Computed values

Formula & Case & Method & Remark & Bader charge of Ru (ground state) [e] & Bader charge of Ru (with the core hole, counting its charge) [e] \\
\hline
Ru(0001) with 1 ML of H in fcc sites & surface Ru atom (bonded to 2 H and 9 Ru, and to 2 C of the adsorbate; 0.3 Å above the adsorbate-free surface's top heavy atom) beside intact adsorbed 3-hexyne, surface coverage 0.99 nm⁻² & r²SCAN on r²SCAN+rVV10 geometries & at best metastable, as a reacted form is lower; a bond of the surface opens & 0.24 & -0.08 \\
bare, unpassivated (110) RuAl & surface Ru atom (bonded to H, 6 Al and 4 Ru, and to C of the adsorbate; 0.1 Å above the adsorbate-free surface's top heavy atom) beside intact adsorbed pyridine, surface coverage 1.00 nm⁻² & r²SCAN on r²SCAN+rVV10 geometries & - & -1.51 & -1.40 \\